DFT results

Compound  Case  Method  Remark  System potential energy measured from that of the unperturbed target and the free projectile [eV]
HfO$_{2}$($\bar{1}$11) (monoclinic, fluorinated, 18.3 F/nm²)  one impact of a neutral 25 eV Xe atom, incident along the normal, aimed at a point 0.1 Å from the highest Hf atom, on a line that passes 0.54 Å from F 1.8 Å above the top and 0.10 Å from Hf at the top, slab at 0 K, at the moment of the greatest force on the projectile  r²SCAN+rVV10 on r²SCAN geometries  not checked against measurements; one trajectory, not a mean  12.74
Si(100)-(2×1) with F-saturated dimers (1 F on each dimer Si)  one impact of a neutral 50 eV Ar atom, incident at 55° from the normal, on a line that passes 1.84 Å from F 1.5 Å above the top and 1.23 Å from F 1.5 Å above the top, slab at 0 K, at the moment of the greatest force on the projectile  HSE06 on r²SCAN geometries  not checked against measurements; one trajectory, not a mean  12.27
α-cristobalite SiO$_{2}$(101), 2.4 nm⁻² OSiMe3 + 2.4 nm⁻² OH  one impact of a neutral 25 eV Ar atom, incident along the normal, on a line that passes 1.79 Å from H 0.4 Å above the top and 1.19 Å from H 0.1 Å below the top, slab at 0 K, at the moment of the greatest force on the projectile  PBEsol on r²SCAN geometries  not checked against measurements; one trajectory, not a mean  13.03
bare (0001) surface of α-Al$_{2}$O$_{3}$  one impact of a neutral 50 eV Ar atom, incident along the normal, aimed at a point 0.1 Å from the highest Al atom, on a line that passes 0.10 Å from Al at the top and 1.61 Å from O 0.1 Å below the top, slab at 0 K, at the moment of the greatest force on the projectile  r²SCAN+rVV10 on r²SCAN geometries  not checked against measurements; one trajectory, not a mean  23.62
bare TiN(100)  one impact of a neutral 5 eV H atom, incident along the normal, on a line that passes 1.08 Å from N at the top and 1.12 Å from Ti 0.2 Å below the top, slab at 0 K, at the moment of the greatest force on the projectile  r²SCAN+rVV10 on r²SCAN geometries  not checked against measurements; one trajectory, not a mean; leaves out the loss to the electrons, which may be larger  3.90